Q: What does r2SCAN+rVV10//rev-vdW-DF2 give for atomic I adsorbed on Ni/Si-terminated NiSi(111) precovered with 1.9 Me-amd per nm² (1.54 nm² cell, Me-amd: N,N'-dimethylacetamidinate) (remark: the same calculation in rev-vdW-DF2 missed its lab check on clean surfaces; the layer rearranges into a higher form than its reference, and a lower one may exist; the search may have missed a lower arrangement of the layer)?
A: The adsorption energy (negative if bound) is -2.91 eV.

Q: What does DFT (r2SCAN) give for an O atom (neighbours Zn at 1.90 Å (which has 4 O), Zn at 1.95 Å (4 O), In at 2.08 Å (5 O), Zn at 2.15 Å (3 O); 3.63 Å from the defect) at an O vacancy with one H 4.3 Å away (charge +1; as H on metal; the missing O was bonded to 2 In and 1 Ga; the metals nearest to the vacant site are Ga at 1.9 Å, In at 2.4 Å, In at 2.9 Å, Zn at 3.3 Å and Zn at 4.0 Å) in a-InGaZnO4 (low density, 4.75 g/cc) (remark: such values missed their lab check; a learned potential made the glass; the sign means little, as η is near 1)?
A: The quadrupole coupling C_Q of ¹⁷O is -2.33 MHz and the field-gradient asymmetry η is 0.98.

Q: What does DD-PBE0 on HSE06 geometries give for Ti on Mg's site next to a vacancy of Mg in MgO in Fm-3m (charge -2, spin 1, about C2v symmetry, nucleus: O with 4 Mg at 1.98 to 2.06 Å and 1 Ti at 2.09 Å, 2.09 Å from the atom with the most spin, mean of 2 alike)?
A: The isotropic ¹⁷O hyperfine coupling a is 1.88 MHz, the axial ¹⁷O hyperfine coupling b (A∥ = a + 2b) is -2.22 MHz, the quadrupole coupling eQVzz/h of ¹⁷O is 0.95 MHz and the net spin on the atom (in its Voronoi cell) is 0.034 electrons.

Q: What does rev-vdW-DF2 give for CHCCHCC* dissociation to CCCHCC* and H* on the Al/Co-terminated CoAl(110) surface at a preadsorbed O coverage of 4.4 nm⁻² (simulation cell of 0.91 nm² in the surface plane) (remark: counts from the reactant's rearranged layer)?
A: The C-H distance in the transition state (breaking bond) is 1.61 Å, the magnitude of the transition state's imaginary frequency (rigid slab) is 809 cm-1, the net Bader charge on the adsorbate in the transition state is -1.86 e and the zero-point correction to the forward barrier is -0.13 eV.

Q: What does DFT (r2SCAN) give for polar orthorhombic (Pca21) ZrO2 with Y on 6.25% of the cation sites and Cl on 3.12% of the anion sites (stress-free, one quasi-random Zr30Y2O62Cl2 cell, uniform polarization reversal through the tetragonal structure) (remark: not checked against measurements)?
A: The switching barrier is 65.0 meV per formula unit, the energy of the reversed state relative to the start, with the dopants left in place is 3.5 meV per formula unit and the spontaneous polarization (half the charge switched along c) is 49.1 μC/cm².

Task: estimate the DFT-PBEsol result for an isolated Au adatom on Cl-passivated Si(111) with one Cl per top-layer Si atom (remark: the same calculation in r2SCAN+rVV10 missed its lab check on barriers; the adatom is metastable, as it's lower once it enters or rearranges the surface).
Answer: hopping diffusion barrier in the easiest direction 0.310 eV

Task: estimate the HISS + transition-state theory with r2SCAN prefactors result for interstitial H in amorphous In2O3 (180-atom sample no. 7) (remark: a learned potential made the glass; the activation energy is too high, to judge by measurements).
Answer: log10 of the defect's diffusivity in cm²/s (charge +1, at 100 °C) -17.1, log10 of the defect's diffusivity in cm²/s (charge +1, at 200 °C) -14.0 and log10 of the defect's diffusivity in cm²/s (charge +1, at 300 °C) -12.0

Task: estimate the DD-PBE0 on HSE06 geometries result for Al on Ge's site next to F on O's site in α-quartz GeO2 in P3121 (charge +1, spin 1/2, about C1 symmetry, nucleus: O with 1 Al at 1.68 Å and 1 Ge at 1.73 Å, 2.77 Å from the atom with the most spin) (remark: HSE06, which gave the structure, may spread the hole too far).
Answer: isotropic ¹⁷O hyperfine coupling a -2.73 MHz, axial ¹⁷O hyperfine coupling b (A∥ = a + 2b) -7.10 MHz, quadrupole coupling eQVzz/h of ¹⁷O -5.80 MHz and net spin on the atom (in its Voronoi cell) 0.038 electrons

Q: What does DFT (r2SCAN) give for GaN in F-43m (in shear on (111) along [1-10], other stresses relaxed)?
A: The strain energy (at 21% shear strain) is 116.6 meV/atom, the strain energy (at 24.5% shear strain) is 154.5 meV/atom, the strain energy (at 28% shear strain) is 196.1 meV/atom, the strain energy (at 31.5% shear strain) is 240.7 meV/atom, the strain energy (at 35% shear strain) is 287.5 meV/atom and the strain energy (at 36.5% shear strain) is 308.0 meV/atom.

Task: estimate the ωB97M-V/SMD//B3LYP-D4 with 12 explicit outer waters and a learned potential's vibrations result for the aqueous conversion of [Co(NH2OH)3(H2O)3]²⁺ (octahedral, quartet, ligand bound by 1 O on N and 2 amine N, protonated at O on N ×2 and amine N) to [Co(NH2OH)3(H2O)3]²⁺ (octahedral, doublet, ligand bound by 3 amine N, protonated at O on N ×3) (ligand, in any protonation state: hydroxylamine) (remark: not checked against measurements; unsure by about 10 kJ/mol).
Answer: standard Gibbs energy change at 25 °C 48.0 kJ/mol

Task: estimate the r2SCAN+rVV10 result for Pca2₁ Hf0.25Zr0.75O2 with 6.25% Ba on cation sites, compensated by vacancies on 3.12% of O sites (zero stress, single Zr23Hf7Ba2O62 SQS, homogeneous polarization switching via Pbcm, O ions crossing the cation planes).
Answer: volume per cation site (at the transition state) 33.84 Å³ and computed band gap (at the transition state) 3.89 eV

Task: estimate the PBEsol ΔSCF on r2SCAN+rVV10 geometries result for a surface Zr atom (bonded to 6 O, and to N of the adsorbate; 1.0 Å below the adsorbate-free surface's top heavy atom; one of 3 alike) beside intact adsorbed ZrCp(NMe2)3 on bare monoclinic ZrO2(-111) (coverage 0.75 per nm²) (remark: its lab check passed, but had no case like this; its calibration, in a metal, may not carry over; less sure for a transition metal in a compound).
Answer: core-level Zr 3d5/2 binding energy (from the vacuum level of the adsorbate-free surface, calibrated to one measured line) 186.38 eV